Within r2SCAN meta-GGA, a Fe(Co) center (site 1 of 4) in Co₄Si₅ (space group P2₁/m) (site fraction 1/16) is found to have a substitution energy of 0.84 eV.

Within SevenNet-l3i5 (machine-learned potential), Nb₆Mo₅Mn (001) (space group Immm) (slab thickness = 13.4 Å) is found to have a specific surface energy of 2.19 J m⁻².

Within DFT (PBEsol), SrMnIrP₂ (100) (space group I4̄m2) (slab thickness = 7.9 Å) is found to have an E_vac − EF of 3.99 eV.

A Bᵢ⁰ center in Nb₅Si₄ (space group P6₃/mcm) (supercell size: 36 atoms, chemical potential limit: Nb-rich) was studied in PET-MAD-S 1.6 (machine-learned potential), where its formation energy E_f equals 1.44 eV.

Within DFT (PBEsol), Sc₅MoN₆ (space group C2/m) is found to have a bulk modulus B of 238 GPa.

PbGeSn2Se3Te (space group Amm2) was studied in r2SCAN meta-GGA (remark: doubtful: it includes the strain energy of another functional's geometry), where its ΔEf equals -0.34 eV atom⁻¹.

sodium copper trifluoride (100) (space group Pnma) (slab thickness = 8.3 Å) was studied in DFT-LDA (remark: doubtful: it includes the strain energy of another functional's geometry), where its specific surface energy equals 0.46 J m⁻².

SrFeRuO₆ (space group P312) was studied in PET-OMat-S (machine-learned potential), where its polycrystalline shear wave velocity equals 2.777 km/s and its Debye temperature (elastic) equals 384.1 K.

Cu substituting for Pt in Ir3Pt (space group I4/mmm) (1 in 8) was studied in HSE06 hybrid DFT, where its density of states within about 0.4 eV of the Fermi energy equals 0.763 states/eV per atom.

Ni₃In (0001) (space group P6₃/mmc) (slab thickness = 6.2 Å) was studied in HSE12s, where its density of states within about 0.2 eV of the Fermi energy equals 0.200 states/eV per atom and its largest atomic spin magnetic moment equals 1.023 μB.

Within r2SCAN meta-GGA, YNiSiN (100) (space group P4/nmm) (slab thickness = 9.0 Å) is found to have a mean nearest-neighbour (NN) spacing of 2.003 Å, a slab thickness d between the centres of the outermost atoms of 7.591 Å and a smallest interatomic separation of 1.730 Å.

An In(Cd) center (site 1 of 2) in Cd₂Zn₂Se₃Te (space group R3m) (site fraction 1/8) was studied in r2SCAN+D3(BJ) (remark: doubtful: it includes the strain energy of another functional's geometry), where its substitution energy equals 1.03 eV.

Within HISS, a Mg(P)⁰ center in a sheet of CaMgP₂Se₆ (simulation box of 30 atoms) (remark: doubtful) is found to have an electron affinity of 5.94 eV.

Within r2SCAN meta-GGA, a B(N) center (site 1 of 2) in beta-dichromium nitride (space group P3̄1m) (B doping level: 16.7%) is found to have a density of states within about 0.4 eV of the Fermi energy of 1.053 states/eV per atom.

An Au(Ir) center in CrIr₃ (space group Pm3̄m) (site fraction 1/24) was studied in DFT (PBEsol), where its density of states within about 0.4 eV of the Fermi energy equals 0.764 states/eV per atom, its near-EF spin polarization equals 37.82 % and its largest atomic spin magnetic moment equals 1.831 μB.

Within r2SCAN meta-GGA, the (11-20) surface of MgZn3Se3Te (space group R3m) (4.1 Å film) is found to have a specific surface energy of 0.32 J m⁻².